Calculated properties

Compound  Symmetry  System  Method  Remark  Formation energy [eV]
ordered W0.75Mo0.25S1.5Se0.5  P3m1  V_W^0 center (site 2 of 3), 36-atom simulation cell, with respect to the elemental phases  DFT (PBE)  doubtful: it includes the strain energy of another functional's geometry  4.8